Simulation summary

## Ba2ZrSeS3 (space group Immm)
r²SCAN+rVV10 results
∂Eg/∂p: -19.0 meV/GPa
computed V(dE_g/dV): 1.12 eV
computed logarithmic volume derivative of the minimum direct bandgap: 2.14 eV
bulk modulus under hydrostatic loading: 59.1 GPa

## CdGe2Br6 (space group C2/m)
r²SCAN+rVV10 results
effective mass of electrons: 0.48 m0

## CaLa7Sc8O24 (space group Pm)
DFT-r2SCAN results
V/N: 13 Å3/atom

## CuPbSe₃Sm (space group Cmcm, #63)
r²SCAN+rVV10 results
E_form: -1.2 eV per atom